At the r2SCAN with a full core hole level, an O atom (neighbours Ga at 1.85 Å (which has 4 O), Zn at 1.99 Å (4 O), In at 2.07 Å (5 O)) in underdense amorphous InGaZnO4 of density 4.75 g/cm³ (sample 4, generated by quenching, no defect introduced, smeared by 1 eV, energy axis anchored to the peak position measured for ZnO) (remark: such values missed their lab check; a learned potential made the glass) shows an O K-edge absorption onset at a cross section of 0.25 Mb of 531.71 eV, a spectral centroid E_c of the oxygen K-edge absorption in the range 528 to 548 eV of 538.64 eV, an O K-edge XANES peak energy (peak 1 of 3) of 533.4 eV, an energy of the 2nd of 3 maxima in the oxygen K-edge X-ray absorption spectrum of 535.9 eV and an O K-edge absorption peak energy (3rd of 3 peaks) of 539.3 eV.